(100)-oriented Si slab with a 2×1 reconstruction and every dimer atom singly terminated by F, one impact of a neutral 25 eV Xe atom, incident along the normal, on a line that passes 1.31 Å from Si 2.5 Å below the top and 0.63 Å from Si 3.9 Å below the top, slab at 0 K, depths below the host's highest atom, negative above it by r2SCAN molecular dynamics (remark: one trajectory, not a mean) -> depth of the impinging particle after 675.1 fs of simulation time 1.81 Å